Q: What does a mean-field microkinetic model on rev-vdW-DF2 (worse than guessing on published processes) give for thermal ALD of Mo on Mo(110) from MoCp2Cl2, then NH3, then H2 (doses: 10 Pa for 2 s then 100 Pa for 10 s then 100 Pa for 10 s, with 5 s purges) (remark: this model missed its lab check; the precursor already loosens a ligand as it lands; the model has no sink for the precursor's carbon, so any that stays limits growth; no growth of Mo, with solid C favoured; that may be false, as this functional puts deposition too far uphill)?
A: The net growth per cycle (GPC) of Mo at 100 °C is 0.00 atoms/nm².

Q: What does a mean-field microkinetic model on rev-vdW-DF2 (worse than guessing on published processes) give for thermal ALD of Mo5Si3 on Si-terminated Mo5Si3(110) from MoCl4, then Si2Cl6, then H2 (doses: 10 Pa for 2 s then 100 Pa for 10 s then 100 Pa for 10 s, with 5 s purges) (remark: this model missed its lab check; depends on steps whose barriers are unknown; some by-products' volatility is assumed; no growth of Mo5Si3; that may be false, as this functional puts deposition too far uphill)?
A: The net growth per cycle (GPC) of Mo at 200 °C is 0.00 atoms/nm², the net growth per cycle (GPC) of Si at 200 °C is 0.00 atoms/nm², the net growth per cycle (GPC) of Mo at 300 °C is 0.00 atoms/nm² and the net growth per cycle (GPC) of Si at 300 °C is 0.00 atoms/nm².

Task: estimate the result of a mean-field microkinetic model on optB88-vdW//rev-vdW-DF2 (worse than guessing on published processes) for thermal ALD of MoSi2 on Mo/Si-terminated tetragonal MoSi2(110) from MoH2Cp2, then SiH3CH3 (doses: 10 Pa for 2 s then 100 Pa for 10 s, with 5 s purges) (remark: this model missed its lab check; the precursor already loosens a ligand as it lands; the model has no sink for the precursor's carbon, so any that stays limits growth; no growth of MoSi2, with solid C favoured; that may be false, as this functional puts deposition too far uphill).
Answer: net growth per cycle (GPC) of Mo at 100 °C 0.00 atoms/nm², net growth per cycle (GPC) of Si at 100 °C 0.00 atoms/nm², net growth per cycle (GPC) of Mo at 200 °C 0.00 atoms/nm², net growth per cycle (GPC) of Si at 200 °C 0.00 atoms/nm², net growth per cycle (GPC) of Mo at 300 °C 0.00 atoms/nm² and net growth per cycle (GPC) of Si at 300 °C 0.00 atoms/nm²